Calculated properties

When Tl2NdTbSe4 (No. 10) is calculated with r2SCAN+rVV10, the hole effective mass mh* normal to the (001) plane is 0.18 m_e, the effective hole mass parallel to b is 0.40 m_e and the hole effective mass along [100] is 0.40 m_e. When In3UCl7 (No. 8) is calculated with r2SCAN+U, the effective hole mass parallel to b is 0.72 m_e, the hole effective mass at 18° from the normal to the ab plane is 1.1 m_e and the hole mass 18° off the a-axis is 1.5 m_e.